Computed values

tetragonal In₂TeSe₂ in I4₁md by r2SCANh → net moment 0.00 μB per atom